DFT results

CsGeAt3 (R3m) by r2SCAN+rVV10 -> mh* (ab plane) 0.25 m₀, hole effective mass along [001] 0.093 m₀
monoclinic Rb2CdAsH (P2_1/m) by r2SCAN+rVV10 -> hole effective mass along the b axis 1.0 m₀, hole effective mass along [001] 3.7 m₀, effective mass of holes normal to the (100) plane 27 m₀
Na2SiN2 (Pbcn) by DFT-r2SCAN -> hole effective mass along [001] 0.95 m₀, hole effective mass along the b axis 3.0 m₀, hole effective mass along a 38 m₀
tetragonal Cs2SnBr5Cl (I4mm) by r2SCAN+rVV10 -> mh* (ab plane) 0.96 m₀
rhombohedral Zr6CI12 (R-3) by r2SCAN+rVV10 -> mh* (ab plane) 18 m₀, hole effective mass along [001] 0.61 m₀
triclinic KCu2MnCl8 (P-1) by r2SCAN+U+rVV10 -> hole mass mh at 6 degrees from [101] 1.4 m₀, hole mass mh at 20 degrees from [1−1−1] 10 m₀, hole mass mh at 25 degrees from [11−1] 29 m₀
trigonal Rb2GdYO4 (P-3m1) by DFT-r2SCAN -> mh* (ab plane) 2.8 m₀
K3AgMn2Cl8 (P-3m1) by r2SCAN+U+rVV10 -> mh* (ab plane) 1.9 m₀
trigonal KAgSeCl6 (P312) by r2SCAN+rVV10 -> mh* (ab plane) 7.1 m₀, hole effective mass along [001] 9.2 m₀
monoclinic MgMn2(PO4)2 (C2) by r2SCAN+U -> hole mass mh at 3 degrees from [101] 0.80 m₀, hole effective mass along the b axis 13 m₀, hole mass mh at 4 degrees from [10−1] 24 m₀
monoclinic Ca2Mn3O8 (C2/m) by r2SCAN+U -> hole effective mass at 6° from the c axis 5.3 m₀, hole effective mass along the b axis 6.3 m₀, hole effective mass mh* at 6° from the (100) normal 12 m₀
MgBeSe2 (I-42d) by DFT-r2SCAN -> mh* (ab plane) 0.92 m₀, hole effective mass along [001] 0.82 m₀
monoclinic Li2Al(CO3)(PO4) (P2_1/m) by DFT-r2SCAN -> hole effective mass along the b axis 2.0 m₀, mh* (4° from a) 23 m₀
trigonal K2Bi2SnSe6 (P-31m) by r2SCAN+rVV10 -> mh* (ab plane) 0.47 m₀, hole effective mass along [001] 14 m₀
CsMnPuS3 (Cmcm) by r2SCAN+rVV10 -> hole effective mass along a 0.45 m₀, hole effective mass along [001] 3.6 m₀
C32H24Br4N8O10Zn (P-1) by r2SCAN+rVV10 -> mh* (7° from a) 1.6 m₀, hole mass mh at 18 degrees from [10−1] 5.0 m₀
monoclinic C12H16CuN4O4 (P2_1/c) by r2SCAN+rVV10 -> hole effective mass along a 1.4 m₀
orthorhombic CaYAuTe3 (Pnma) by r2SCAN+rVV10 -> hole effective mass along the b axis 0.20 m₀, hole effective mass along [001] 1.4 m₀, hole effective mass along a 2.6 m₀
KFeCl4 (Pnna) by r2SCAN+U+rVV10 -> hole effective mass along the b axis 8.8 m₀, hole effective mass along [001] 16 m₀, hole effective mass along a 19 m₀
monoclinic NiPd2O2(SeO4) (C2/c) by r2SCAN+U -> hole effective mass along [001] 1.2 m₀, hole effective mass along the b axis 1.3 m₀, effective mass of holes normal to the (100) plane 22 m₀
orthorhombic (H3O)HSO4 (oxonium hydrogen sulfate) (P2_12_12_1) by r2SCAN+rVV10 -> hole effective mass along [001] 7.9 m₀, hole effective mass along a 14 m₀
orthorhombic NH4PH2S2 (Cmme) by r2SCAN+rVV10 -> hole effective mass along the b axis 0.44 m₀, hole effective mass along [001] 0.80 m₀, hole effective mass along a 32 m₀
monoclinic Cs2PuO2Cl4 (dicesium plutonyl tetrachloride) (C2/m) by r2SCAN+rVV10 -> hole effective mass along the b axis 1.9 m₀, hole effective mass at 33° from the normal to the ab plane 4.1 m₀, mh* (33° from a) 8.2 m₀
hexagonal AuRhO2 (P6_3/mmc) by DFT-r2SCAN -> mh* (ab plane) 2.4 m₀, hole effective mass along [001] 8.2 m₀
triclinic C12H18Cl3NO2Si2Ti (P-1) by r2SCAN+rVV10 -> hole effective mass at 4° from the c axis 13 m₀, hole mass mh at 10 degrees from [110] 31 m₀
denningite-type MnTe2O5 by r2SCAN+U -> hole effective mass along [001] 19 m₀
C12H8N4O (Fdd2) by r2SCAN+rVV10 -> hole effective mass along the b axis 9.2 m₀, hole effective mass along a 14 m₀, hole effective mass along [001] 23 m₀
monoclinic Ca2CeThP4 (P2/m) by r2SCAN+rVV10 -> hole effective mass along the b axis 0.92 m₀, hole effective mass at 9° from the normal to the ab plane 0.98 m₀, mh* (9° from a) 1.2 m₀
triclinic CsS3 (P-1) by r2SCAN+rVV10 -> hole mass mh at 19 degrees from [1−11] 1.6 m₀, hole mass mh at 18 degrees from [111] 3.5 m₀, hole mass mh at 34 degrees from [10−1] 6.2 m₀
tetragonal BaPb3Br4F4 (P4mm) by DFT-r2SCAN -> mh* (ab plane) 2.0 m₀, hole effective mass along [001] 4.8 m₀
triclinic Na2PdCr2O8 (P-1) by DFT-r2SCAN -> hole effective mass along a 1.7 m₀, mh* (16° from b*) 16 m₀, hole effective mass at 16° from the c axis 24 m₀
monoclinic Sn3S2Cl2 (C2/m) by r2SCAN+rVV10 -> hole effective mass at 31° from the normal to the ab plane 0.17 m₀, hole effective mass along the b axis 1.1 m₀, hole mass mh at 12 degrees from [10−1] 2.3 m₀